Computed values

## gaseous Ru(acac)2(CO)2, 10 Pa in 100 Pa of N2, acac: acetylacetonate
unimolecular rate theory on r2SCAN-D4//PBE0-D3(BJ) results
remark: the same calculation in ωB97M-V missed its lab check on main-group rates
log10 of an upper bound on the total one-step unimolecular decomposition rate in s⁻¹ (100 °C): -9.7
log10 of an upper bound on the total one-step unimolecular decomposition rate in s⁻¹ (200 °C): -3.8
log10 of an upper bound on the total one-step unimolecular decomposition rate in s⁻¹ (300 °C): 0.0
log10 of an upper bound on the total one-step unimolecular decomposition rate in s⁻¹ (400 °C): 2.7
temperature at which an upper bound on the total one-step unimolecular decomposition rate reaches 0.01 s⁻¹: 245 °C

## Si at the Σ13 (431)[-111] symmetric tilt grain boundary in bcc Mo, substituting for Mo, 3.95 solute atoms per nm²
PBEsol + Landauer transport results
remark: the same calculation in r2SCAN missed its lab check on pure metals' clean boundaries; may not be converged
specific resistance added to the clean boundary's: 0.245 fΩ m²
specific resistance: 1.02 fΩ m²
mean electron reflection probability: 55.4 %
Landauer conductance per area: 0.5457 ×10¹⁵ S/m²

## monoclinic hafnium(IV) oxide, N in an interstitial position next to a Ti substitutional on Hf, charge -1, at a 3-fold site of O, C1 symmetry, local vibrational mode: the only one, mainly a stretch of O-N
RPBE at r2SCAN's lattice results
remark: its lab check passed, but had no case like this; the structure may be metastable in r2SCAN
harmonic wavenumber: 912 cm-1

## non-crystalline In–Ga–Zn oxide with [In]:[Ga]:[Zn] = 2:1:1, O atom (bonded to 1 In, 1 Ga and 2 Zn; to 2 In, 1 Ga and 1 Zn without the defect; 3.21 Å from the defect) at an O vacancy holding one H (charge -1; as H on metal; the missing O was bonded to 1 In, 1 Ga and 1 Zn; nearest metals Zn at 1.9 Å, In at 2.2 Å, Ga at 2.4 Å, Ga at 3.0 Å and Ga at 3.4 Å)
HSE06 on r2SCAN geometries results
remark: such values missed their lab check; a learned potential made the glass; metals trap two of the electrons, and in HSE06 such forms are almost never as stable as charge +1; includes a lasting rearrangement of the glass
quadrupole coupling C_Q of ¹⁷O: -2.59 MHz

## reaction CoCp(CO)* → Co(CO)* + (Cp)* on Si-terminated CoSi2(111)
rev-vdW-DF2 results
remark: this method missed its lab check
activation barrier from the adsorbed reactant: 0.43 eV

## gaseous GaH2⁻, singlet, anion of: gallium dihydride
ωB97X-D3(BJ) results
zero-point energy: 0.224 eV

## H-capped silicon (100)-(2×1) surface, one H on each atom of the dimers, reaction Mo(NMe2)4 → Mo(NMe2)3* + NMe2* (opening one of the surface's Si-Si bonds; Mo(NMe2)4 = tetrakis(dimethylamido)molybdenum), supercell area 1.18 nm², p_gas = 10 Pa
transition-state theory on optB88-vdW//r2SCAN+rVV10 results
remark: r2SCAN+rVV10 missed its lab check on sticking probabilities; a higher saddle may lie on the way; a structure isn't fully relaxed; an electron probably moves on adsorption; an unconfirmed saddle; crowded by its periodic images; the product can fall back, so it assumes a further step that takes 1 s; with estimated vibrations
log10 of the net rate per site in s⁻¹, ignoring competing reactions (150 °C): -6.3
log10 of the net rate per site in s⁻¹, ignoring competing reactions (250 °C): -7.8
log10 of the net rate per site in s⁻¹, ignoring competing reactions (350 °C): -8.8
log10 of the net rate per site in s⁻¹, ignoring competing reactions (450 °C): -9.5

## shorted PbTiO3 FeCAP (P4mm phase, (001) orientation) with SrO-terminated SrRuO3(001) on both sides, 17 cation planes thick, ending in TiO2, cubic perovskite SrRuO3 strained to fit the film, abrupt single-domain model, with Zr in place of all the outermost cations at its top interface, polarized toward the top interface
r2SCAN+rVV10 results
remark: not checked against measurements; sensitive to spin; a band edge is near the Fermi level in r2SCAN+rVV10, so carriers may spill into the film; sensitive to spin in the reference capacitor; carriers spilled into the film in r2SCAN+rVV10, so barriers and fields reflect a pinned band edge, not the interface in the reference capacitor
shift of the top interface's electron barrier from the stoichiometric interface's: 0.27 eV

## InN (indium mononitride) (P6_3mc, hexagonal), perfect a-type screw dislocation in the basal plane, Burgers vector 1/3⟨11-20⟩, line along ⟨11-20⟩, core structure: shuffle set, in the middle of a six-membered ring, dipole array with cores 17 Å apart
r²SCAN results
remark: not checked against measurements; the cell has little or no gap, so it may not be converged
shortest In-N bond (at the core): 2.15 Å
longest In-N bond (at the core): 2.30 Å

## cristobalite-like germanium(IV) selenide (I-42d, tetragonal), Mo substitutional on Ge
HSE results
distance from the Mo atom to its nearest neighbour, Se (charge -2): 2.40 Å
displacement of the Mo atom from the lattice site (charge -2): 0.48 Å

## bare buckled-dimer Ge(100), p(2×2) cell, following bromine adsorption to 12.5 × 10¹⁴ cm⁻², 1.28 nm² supercell
r2SCAN+rVV10 results
remark: a rebuilt layer, which a real surface needn't reach
mean Bader charge before the modification (surface Ge bonded to 1 Br of the added atoms): 0.00 e
mean Bader charge after the modification (surface Ge bonded to 1 Br of the added atoms): 0.39 e
mean length of the intact back bonds to Ge before the modification (surface Ge bonded to 1 Br of the added atoms): 2.495 Å
mean length of the intact back bonds to Ge after the modification (surface Ge bonded to 1 Br of the added atoms): 2.471 Å

## protonolysis reaction NbCl5(g) + H2O2(g) → Nb(OOH)Cl4(g) + HCl(g)
PBE0-D3(BJ)//ωB97X-D3(BJ) results
remark: the same calculation in ωB97M-V missed its lab check on activation energies
activation enthalpy at 298 K (from separated reactants, singlet path): 11.6 kJ/mol

## non-crystalline In–Ga–Zn oxide with [In]:[Ga]:[Zn] = 4:2:3, mean spectrum of 8 random O atoms, undefected host, quenched structure no. 2, broadening width 1 eV, energies corrected to reproduce the experimental peak in ZnO
LAK with a full core hole on r2SCAN geometries results
remark: such values missed their lab check; a learned potential made the glass
onset of the O K-edge absorption (where the cross-section reaches 0.25 Mb): 531.57 eV
centroid of the O K-edge absorption (over 528 to 548 eV): 538.41 eV
peak energy of the O K-edge absorption (the only peak): 533.7 eV

## rock-salt Ga0.75Sc0.25N doped with 2.08 at.% B (cation basis), stress-free, Ga35Sc12BN48 SQS supercell, one configuration
GGA-PBEsol results
remark: the same calculation in r2SCAN+rVV10 missed its lab check
energy relative to the wurtzite phase: 439.9 meV per formula unit

## amorphous TiO2 with 4.1×10¹⁴ OH/cm², reaction BuPO3H2* → BuPO3H2 at a full inhibitor layer of butylphosphonic acid (bound by BuPO3H2 + OH* → PC4H10O3* + H2O; 3.4 per nm²), surface cell area 1.46 nm²
transition-state theory on optB88-vdW//r2SCAN+rVV10 results
remark: r2SCAN+rVV10 missed its lab check on layers' densities and losses; from a constrained structure, not a true saddle; one patch of a glass that a learned potential made; the loss may only thin the layer; with estimated vibrations
log10 of the net rate per site in s⁻¹, ignoring competing reactions (150 °C): -13.1
log10 of the net rate per site in s⁻¹, ignoring competing reactions (250 °C): -6.5
log10 of the net rate per site in s⁻¹, ignoring competing reactions (350 °C): -2.1
log10 of the net rate per site in s⁻¹, ignoring competing reactions (450 °C): 1.1

## SiH3(NiPr2) adsorbed on fluorinated β-Ga2O3(010), with 2.9 terminal F and 8.7 bridging F per nm², coverage 0.73 per nm², intact
r2SCAN+rVV10 results
remark: the surface is metastable, as it has a lower form; at best metastable, as a reacted form is lower in r2SCAN+rVV10
deformation energy of the surface: 0.43 eV
deformation energy of the adsorbate: 0.19 eV
interaction energy of the deformed adsorbate and surface: -2.05 eV
nonlocal dispersion term of the adsorption energy: -0.44 eV

## the reaction cyclo[C(C(CH2)(CH3))CH(O)CHC(CH2)CHCH]* + O* → cyclo[C(C(CH2)2)CH(O)CHC(CH2)CHCH]* + OH* on Ru(0001)
harmonic transition-state theory on optB88-vdW//rev-vdW-DF2 results
remark: the same calculation in rev-vdW-DF2 missed its lab check on barriers
log10 of the forward rate constant in s⁻¹ (200 °C, per site at unit coverages): 1.6
log10 of the forward rate constant in s⁻¹ (300 °C, per site at unit coverages): 3.6
log10 of the forward rate constant in s⁻¹ (400 °C, per site at unit coverages): 5.0
log10 of the backward rate constant in s⁻¹ (300 °C, per site at unit coverages): 4.2

## Ge4 Rh1 (P3_121, trigonal), crystal structure from r2SCAN
LAK + Boltzmann transport with a constant relaxation time results
remark: the same calculation in r2SCAN missed its lab check on Hall coefficients for a constant mean free path; so anisotropic that a polycrystal's value can lie far from the mean
ordinary weak-field Hall coefficient at 295 K (negative if electron-like) (field along a): 11.6 ×10⁻¹⁰ m³/C
ordinary weak-field Hall coefficient at 295 K (negative if electron-like) (field along c): 20.5 ×10⁻¹⁰ m³/C
ordinary weak-field Hall coefficient at 295 K (negative if electron-like) (averaged over directions): 14.6 ×10⁻¹⁰ m³/C

## gaseous HfF3, name: hafnium trifluoride
ωB97M-V//ωB97X-D3(BJ) results
Hf 5d share of the orbital emptied by vertical ionization: 50 %
Hf 6s share of the orbital emptied by vertical ionization: 44 %
share of the orbital emptied by vertical ionization that lies outside the free atoms' occupied shells: 6 %
root-mean-square radius of the orbital emptied by vertical ionization: 1.6 Å

## Sc- and Nb-codoped o-ZrO2 (Pca2₁), Sc at 3.12% and Nb at 3.12% of the cation sublattice, stress-free, single Zr30ScNbO64 special quasirandom structure, lowest-barrier path found without constraints for polarization reversal in 32 formula units
r²SCAN results
remark: not checked against measurements
switching barrier: 36.4 meV per formula unit

## substitutional Ru at the Co site 2.1 Å below the Al/Co-terminated CoAl(110) surface
RPBE on rescaled rev-vdW-DF2 geometries results
remark: the same calculation in rev-vdW-DF2 missed its lab check on pure metals
substitution energy (Ru taken from solid Ru, Co returned to ferromagnetic solid Co): -0.05 eV
segregation energy (from the like site 4.1 Å deep, negative if this site is favored): 0.12 eV

## ClF3 on clean monoclinic ZrO2(-111), coverage 0.75 per nm², reacted: split into FCl (on O and Zr) and 2 × F (on Zr), 2 Cl-F bonds opened
ωB97M-V//r2SCAN+rVV10 results
remark: not checked against measurements; other products may be lower
reactive adsorption energy from the gas (negative if exothermic): -4.37 eV

## α-quartz SiO2 (P3221), Os on Si's site, net spin 1 μB at charge +1 and 0 μB at charge 0
r²SCAN results
remark: the spin is unsure; such values missed their lab check
emission width at 0 K (electron capture at charge +1): 0.56 eV
emission width at 0 K (hole capture at charge 0): 0.57 eV

## layered hexagonal AlN doped with 4.17 cat% Dy, held flat, stress-free, Al46Dy2N48 SQS supercell, one configuration
r2SCAN+rVV10 results
remark: not checked against measurements
lattice constant a: 3.319 Å
lattice constant c: 4.194 Å

## MeCpH adsorbed on hydroxylated α-Al2O3(0001), with 15.3 bridging OH per nm², intact molecule, surface coverage 0.73 nm^-2
ωB97M-V//r2SCAN+rVV10 results
remark: not checked against measurements
adsorption energy (negative if bound): -0.70 eV

## a-Si3N4 slab terminated by NH2 (4.3 nm⁻²) and NH (4.3 nm⁻²), (1,3-cyclohexadiene)(p-cymene)ruthenium adsorbed on a full inhibitor layer of acetic acid (bound by AcOH + NH2* → C2H3O2* + NH3; 4.3 per nm²), surface cell area 1.16 nm²
r2SCAN+rVV10 results
remark: one patch of a glass that a learned potential made; the slab has a lower form
shortest distance from the molecule's H to an inhibitor's H: 2.11 Å
height of the precursor's Ru above the undisturbed layer's top heavy atom: 2.3 Å
net Bader charge of the adsorbed molecule: 0.02 e

## the gas-phase dissociation Ge(allyl)Me3 → GeMe3 + allyl
r2SCAN-D4//ωB97X-D3(BJ) results
remark: not checked against measurements
bond dissociation energy at 0 K: 2.47 eV

## OH⁺ + SiH(OH) + 2e⁻ fragmentation channel of gas-phase SiH(OH)2 under electron impact
B2GP-PLYP-D3(BJ)//ωB97X-D3(BJ) results
remark: not checked against measurements
thermochemical threshold energy at 0 K: 16.91 eV

## reaction 5/2 Mo3Si(s) + Si2H6(g) → 3/2 Mo5Si3(s) + 3 H2(g)
rev-vdW-DF2 results
remark: not checked against measurements
electronic reaction energy: -1.99 eV
reaction free energy with each gas at 1 bar (200 °C): -3.00 eV
reaction free energy with each gas at 1 bar (300 °C): -3.19 eV
reaction free energy with each gas at 1 bar (400 °C): -3.38 eV

## Sn_Al at the Σ3 (112)[1-10] STGB in CsCl-type NiAl, solute concentration at the boundary of 1 atom/0.80 nm²
RPBE results
remark: not checked against measurements
segregation energy from a substitutional site in bulk NiAl (negative if bound) (most stable site): -0.31 eV

## pristine RuAl(110), S atom (bonded to H and C, and to 2 Ru of the surface) of intact adsorbed EtSH, θ = 1.00 nm⁻²
RPBE ΔSCF on r2SCAN+rVV10 geometries results
remark: its lab check passed, but had no case like this; at best metastable, as a reacted form is lower
core-level S 2p3/2 binding energy (from the Fermi level, calibrated to one measured line): 164.09 eV

## gas-phase dissociation ZnMe(OEt)⁻ → ZnMe⁻ + OEt
ωB97M-V//ωB97X-D3(BJ) results
remark: not checked against measurements; a structure keeps a stray imaginary mode; the ion is at best metastable
dissociation energy at 0 K: 2.69 eV